At the r2SCAN+rVV10 level, O2 on the bare palladium (111) surface (coverage 0.95 × 10¹⁴ cm⁻², molecular state) shows a surface distortion energy of 0.14 eV, an E_def(adsorbate) of 0.65 eV, an interaction energy between the distorted adsorbate and distorted surface of -1.82 eV, a ΔE_c,nl on adsorption (nonlocal dispersion term) of -0.20 eV, a change in zero-point energy upon adsorption of 0.05 eV and a maximum adsorbate vibrational wavenumber (harmonic approximation) of 887 cm^-1.
At the r2SCAN+rVV10 level, SiCl4 on NH-terminated TiN(111), with 1 ML NH in the next-layer N sites (coverage 1.08 × 10¹⁴ cm⁻², molecular state) (remark: an idealized termination) shows a surface distortion energy of 0.00 eV, an E_def(adsorbate) of 0.00 eV, an interaction energy between the distorted adsorbate and distorted surface of -0.40 eV, a ΔE_c,nl on adsorption (nonlocal dispersion term) of -0.32 eV, a change in zero-point energy upon adsorption of 0.01 eV and a maximum adsorbate vibrational wavenumber (harmonic approximation) of 615 cm^-1.
According to r2SCAN+rVV10, ZnEt2 adsorbed on amorphous Si2N2O with 1.7 NH2, 3.4 OH and 3.4 NH per nm² (coverage 0.85 × 10¹⁴ cm⁻², molecular state) (remark: one small patch, and a learned potential made the glass; the surface is metastable, as it has a lower form) has a surface distortion energy of 0.11 eV, an E_def(adsorbate) of 0.10 eV, an interaction energy between the distorted adsorbate and distorted surface of -1.03 eV and a ΔE_c,nl on adsorption (nonlocal dispersion term) of -0.43 eV.
According to r2SCAN+rVV10, AlEt3 adsorbed on Ge(100)-(2×1), with one H on each dimer atom (coverage 0.78 × 10¹⁴ cm⁻², molecular state) has a surface distortion energy of 0.04 eV, an E_def(adsorbate) of 0.10 eV, an interaction energy between the distorted adsorbate and distorted surface of -0.86 eV and a ΔE_c,nl on adsorption (nonlocal dispersion term) of -0.45 eV.
At the r2SCAN+rVV10 level, NH2 adsorbed on α-cristobalite SiO2(101) with 2.4 OSiMe3 and 2.4 OH per nm² (coverage 0.61 per nm², intact) (remark: one of several forms of this termination; at best metastable, as a reacted form is lower in r2SCAN+rVV10) shows a surface distortion energy of 0.15 eV, an E_def(adsorbate) of 0.01 eV, an interaction energy between the distorted adsorbate and distorted surface of -0.80 eV, a ΔE_c,nl on adsorption (nonlocal dispersion term) of -0.15 eV, a change in zero-point energy upon adsorption of 0.10 eV and a maximum adsorbate vibrational wavenumber (harmonic approximation) of 3486 cm^-1.
At the r2SCAN+rVV10 level, EtCOOH adsorbed on Si(100)-(2×1), with one OH and one H on each dimer, and every OH on the same side of the row (coverage 0.85 × 10¹⁴ cm⁻², molecular state) (remark: at best metastable, as a reacted form is lower in r2SCAN+rVV10) shows a surface distortion energy of 0.17 eV, an E_def(adsorbate) of 0.10 eV, an interaction energy between the distorted adsorbate and distorted surface of -1.06 eV and a ΔE_c,nl on adsorption (nonlocal dispersion term) of -0.25 eV.
At the r2SCAN+rVV10 level, AlMe2(OiPr) adsorbed on Mo(110), with half a layer of O in threefold hollows (2×1) (coverage 0.89 per nm², intact) (remark: at best metastable, as a reacted form is lower in r2SCAN+rVV10) shows a surface distortion energy of 0.39 eV, an E_def(adsorbate) of 1.15 eV, an interaction energy between the distorted adsorbate and distorted surface of -4.07 eV and a ΔE_c,nl on adsorption (nonlocal dispersion term) of -0.75 eV.
According to r2SCAN+rVV10, HfCp2Cl2 adsorbed on bare RuO2(110) (coverage 0.85 × 10¹⁴ cm⁻², molecular state) (remark: the slab's magnetism is unchecked; the slab's magnetism is probably much exaggerated; at best metastable, as a reacted form is lower in r2SCAN+rVV10) has a surface distortion energy of 0.14 eV, an E_def(adsorbate) of 0.06 eV, an interaction energy between the distorted adsorbate and distorted surface of -2.39 eV and a ΔE_c,nl on adsorption (nonlocal dispersion term) of -0.78 eV.